Calculated properties

The (103) surface of ThMo2Si2C (P4/mmm) was studied in DFT (r2SCAN), where its surface energy equals 2.0 J/m².
The (102) surface of Cu2TeS (Pca21) was studied in DFT (r2SCAN), where its surface energy equals 0.3 J/m².
the ordered CdTe0.2Se0.8(10-11) surface (#156) was studied in DFT (r2SCAN) (remark: perhaps lowered by a distortion), where its surface energy equals 0.4 J/m².
the NaLaNb2O7(001) surface (#119) was studied in DFT (r2SCAN) (remark: may be polar), where its surface energy equals 1.4 J/m².
the LiMgH3(10-14) surface (#161) was studied in DFT (r2SCAN), where its surface energy equals 0.7 J/m².
the La3CuSiS7(20-21) surface (#173) was studied in DFT (r2SCAN), where its surface energy equals 0.7 J/m².
Within DFT (r2SCAN), the ordered Ga0.5Al0.5As0.5P0.5(10-11) surface (#160) (remark: may be polar) is found to have a surface energy of 1.1 J/m².
Within DFT (r2SCAN), the Ba2Cu6P5(001) surface (#139) is found to have a surface energy of 0.7 J/m².
Within DFT (r2SCAN), the (10-10) surface of LuFe6Sn6 (P6/mmm) is found to have a surface energy of 1.1 J/m².
Within r2SCAN+rVV10, the ordered Sn0.25Ge0.75Te(10-11) surface (#160) is found to have a surface energy of 0.3 J/m².
the Li4CdO3(031) surface (#44) was studied in DFT (r2SCAN), where its surface energy equals 0.7 J/m².
the MgMnTe2(102) surface (#122) was studied in DFT (r2SCAN), where its surface energy equals 0.4 J/m².